DFT results

With HSE06@PBE, we obtain for a 2D slab of La2GeBr2 a computed band gap of 0.8 eV.
Calculations on IrRh2Al3 (C2/m, monoclinic) with PBEsol yield a computed band gap of 0.0 eV.